First-principles data

[optB86b-vdW] Sc6AlGaSi4 in C2/m (remark: doubtful: it includes the strain energy of another functional's geometry): enthalpy of formation = -0.7 eV atom⁻¹
[LAK] MnCr₂Ti in F4̄3m, #216: near-Fermi-level density of states (DOS, window half-width ≈ 0.2 eV) = 0.771 states/eV per atom, avg. Fermi velocity v_F = 3.590 10⁵ m/s
[evGW@r2SCAN] Al₂YCNO in R3̄m, #166, using the ScAl₂CNO cell parameters: computed bandgap energy = 0.9 eV
[DFT-PBEsol] La3P2Se in C2/m: near-Fermi-level density of states (DOS, window half-width ≈ 0.4 eV) = 0.334 states/eV per atom, Γ-point frequency of the computational cell's topmost phonon branch = 262.2 cm⁻¹
[HISS] ZnHfSb in P4/nmm: computed bandgap energy = 0.0 eV
[DFT-PBEsol] RbLuTe2 in R-3m, on the lattice of CsLuTe2 (remark: without LO-TO splitting): maximum zone-center phonon frequency (no LO-TO splitting) = 141 cm⁻¹
[PET-OMat-S (machine-learned potential)] BiAlS₂ in P2/c, #13: enthalpy of formation = -0.7 eV atom⁻¹
[r2SCAN+D3(BJ)] SnSTe in P6₃mc, #186, uniaxial strain ∥ [11̄00]: +1%: cell volume per atom = 27 Å^3/atom
[r2SCAN+D3(BJ)] AuCu₃F₈ in C2/m, #12 (remark: not the ground state): magnetic moment = 0.2 Bohr magnetons per atom
[DFT-HSE06] MgRh₃CaSr in R3m, #160 (remark: doubtful: the average over energy may be far from the value at the Fermi level itself, and can even change the other way): near-Fermi-level density of states (DOS, window half-width ≈ 0.4 eV) = 0.409 states/eV per atom
[HISS] RhNiY in P6̄m2, #187, using the YNiCu cell parameters: computed bandgap energy = 0.0 eV
[DFT-HSE06] Hg₂Li₂TeSe in C2/m, #12: electron effective mass = 0.23 m_e
[PET-OMAD-S+D3(BJ) (machine-learned potential)] Mg3Sb2O8 in R-3m: cell volume per atom = 12 Å^3/atom
[DFT-HSE06] ScLuLa₂O₆ in P2₁/c, #14: volumetric mass density = 7.063 g/cc, nearest-neighbor distance averaged over all atoms = 2.174 angstrom, unit cell dimension a = 5.734 angstrom, lattice parameter b = 5.907 angstrom, cell length c = 10.02 angstrom, β angle of the conventional unit cell = 124.7 deg
[DFT-PBEsol] TaMo₂TiSi₄ in Pmm2, #25: cell volume per atom = 15 Å^3/atom
[PET-MAD-S 1.6+D3(BJ) (machine-learned potential)] Rb₄SSe in P4/mmm, #123, (001) biaxial strain, ε = -1%: lowest ω_opt(Γ) (< 0 if imaginary) = 54.95 cm⁻¹